bixbyite In₂O₃ (Ia-3, cubic), Rh replacing In, charge +2, spin 1, on the In site with 6 O at a mean 2.18 Å, about Ci symmetry, nucleus: Rh with 6 O at 1.87 to 2.03 Å, part of the defect and with the most spin by r2SCAN on HSE06 geometries (remark: transition-metal guests' couplings missed their lab check; the orbital term is left out, and may be large) -> A_iso(¹⁰³Rh) 31.6 MHz, anisotropic ¹⁰³Rh hyperfine constant b (A∥ = a + 2b) -8.89 MHz